Calculated properties

Calculations on AlLiSi (F-43m) with time-dependent r2SCAN yield a TDDFT principal electron energy-loss peak position of 14.9 eV. Calculations on Cl2Li2Se2Sn (R-3m) (gap: G0W0, wavelength: 193, period: 100, width: 30, height: 150) with r2SCAN with the gap of G0W0 from r2SCAN, with independent particles yield a real part of the film's complex refractive index at 193 nm of 1.88 and a thin-film extinction coefficient (k) at λ = 193 nm of 1.32. Calculations on AlB2-type BaGa2 (P6/mmm) with r²SCAN yield a minimum eigenvalue of the electron-phonon resistivity tensor ρe-ph at 300 K of 64.76 uOhm cm, a resistivity anisotropy ρ_max/ρ_min of 3.33, a phonon-limited resistivity at 77 K from the Ziman formula (r2SCAN) of 16.70 uOhm cm, a phonon-limited (1/ρ)(dρ/dT) at T = 300 K from r2SCAN of 0.348 % per K, an electron transport lifetime τtr at 300 K (Drude model, r2SCAN) of 6.8 fs and a r2SCAN plasma frequency of 2.92 eV. Calculations on the (110) surface of Fe2Ni (I4/mmm) with r²SCAN yield a surface energy per unit area of 2.16 J m⁻². With AMSET without the carriers' screening of phonons (r2SCAN's bands fitted to HSE06's, with spin-orbit coupling), we obtain for HfN4Sr2Zr (R-3m) (temperature: 300, bands: hse06, carriers: electrons, doping: 19) a thermoelectric power from AMSET for 10¹⁹ electrons/cm³ at 300 K of -201 uV/K, a maximum n-type power factor at 300 K (AMSET) of 12.8 μW/(cm K²), an AMSET power factor at 300 K and optimal electron doping along the most favourable axis of 13.7 μW/(cm K²), a best-to-worst-axis S²σ ratio at 300 K from AMSET, at the electron concentration that maximizes the best-axis S²σ of 1.1 and a peak dimensionless figure of merit for electron carriers at 300 K with an assumed phonon thermal conductivity κph of 0.36. Calculations on B2F10Fe5N2 (P21) with r2SCAN+U yield a B0 of 65 GPa. Calculations on Ba2Nb10O32Ta5 (P-1) (gap: HSE06, wavelength: 248, period: 100, width: 30, height: 150) with r2SCAN, with independent particles yield a real part of the film's complex refractive index at 248 nm of 3.01 and a thin-film extinction coefficient (k) at λ = 248 nm of 1.37. Calculations on the (100) surface of P4PdPt (P21/c) with r2SCAN+rVV10 yield a surface energy per unit area of 1.64 J m⁻².